DFT results

## Y4CoPd (space group C2/c), (010) surface, 13.1 Å film
DFT (PBEsol) results
calculated band gap: 0.0 eV